Simulation summary

Zr<sub>3</sub>Co<sub>2</sub>Ga<sub>4</sub> (space group No. 174), Ir dopant on a Co site (next to 3 Ga and 6 Zr), 1 in 6
functional: r²SCAN+rVV10
density of states within about 0.4 eV of the Fermi energy: 0.468 states/eV per atom

V<sub>2</sub>Pt<sub>3</sub>Se<sub>5</sub>Te<sub>5</sub> (space group No. 1), neutral native Pt interstitial, 30-atom cell
functional: vdW-DF-C09
density of states within about 0.4 eV of the Fermi energy: 0.454 states/eV per atom
electron spin polarization in an energy window around E<sub>F</sub>: 35.59 %
net spin magnetisation per cell: 5.044 μB
maximum local spin moment: 1.504 μB

LaAg<sub>2</sub>O<sub>4</sub> (space group No. 88)
functional: rev-vdW-DF2
density of states within about 0.4 eV of the Fermi energy: 0.479 states/eV per atom

TiIrSi (space group No. 157), neutral vacant Si site (next to 6 Ir and 3 Ti), 27-atom cell
functional: PBEsol
remark: doubtful: the average over energy may be far from the value at the Fermi level itself, and can even change the other way
density of states within about 0.4 eV of the Fermi energy: 0.647 states/eV per atom

Hf2STe3 (space group C2/m)
functional: r²SCAN+SOC
density of states within about 0.4 eV of the Fermi energy: 0.193 states/eV per atom

NaCl-type indium phosphide, Sb dopant on a P site, 1 in 16
functional: PBEsol
density of states within about 0.4 eV of the Fermi energy: 0.507 states/eV per atom

MgAu<sub>5</sub>Cu<sub>4</sub> (space group No. 123), neutral vacant Mg site, 40-atom cell
functional: r²SCAN+SOC
density of states within about 0.4 eV of the Fermi energy: 0.291 states/eV per atom

Ir14PtAl3 (space group Pm), close pair
functional: HSE06
density of states within about 0.4 eV of the Fermi energy: 0.633 states/eV per atom

Ir<sub>3</sub>Rh<sub>5</sub> (space group No. 25), neutral vacant Ir site (site 1 of 2), 32-atom cell
functional: BLYP
density of states within about 0.4 eV of the Fermi energy: 1.244 states/eV per atom

Pd<sub>2</sub>CuSn (space group No. 123), Ga dopant on a Sn site, 1 in 8
functional: HSE06
density of states within about 0.4 eV of the Fermi energy: 0.369 states/eV per atom

Na<sub>2</sub>CoSe<sub>2</sub> (space group No. 72), Au dopant on a Co site, 1 in 6
functional: LDA
remark: not the ground state
density of states within about 0.4 eV of the Fermi energy: 0.719 states/eV per atom
electron spin polarization in an energy window around E<sub>F</sub>: -40.13 %
net spin magnetisation per cell: 14.12 μB
maximum local spin moment: 2.039 μB

Fe2Pt (space group Pnma), neutral B interstitial, 24-atom cell
functional: HSE06
density of states within about 0.4 eV of the Fermi energy: 0.325 states/eV per atom
electron spin polarization in an energy window around E<sub>F</sub>: -29.38 %
net spin magnetisation per cell: 52.85 μB
maximum local spin moment: 3.400 μB